Calculated properties

bare W(110), surface W atom (bonded to H and 10 W; level with the adsorbate-free surface's top heavy atom; one of 3 alike) beside the adsorbed product of the step Me* → CH2* + H* (earlier: Me is adsorbed alone), coverage 0.88 per nm² / RPBE ΔSCF on r2SCAN+rVV10 geometries (remark: its lab check passed, but had no case like this; the product may have lower forms) / W 4f7/2 core-level binding energy (CLBE, Fermi-level reference, aligned to one measured peak): 31.23 eV / XPS chemical shift of W 4f7/2 from the substrate component: -0.16 eV